crystal & space group & theory & (ρλ)_max (worst axis) [10⁻¹⁶ Ω m²] & ratio of the highest to the intermediate plasma energy ħω_p \\
\hline
IrSb$_2$ & P$\bar{1}$, #2 & r2SCAN+D4 & 97.3 & 1.21 \\